Computed values

| Crystal | Theory | net change in energy since the start [eV] |
|---|---|---|
| Si: silicon with 1 Li and 1 H added, and 1 Si removed, in charge state −2, structure 64b2a2 | DFT (r2SCAN) | -1.16 |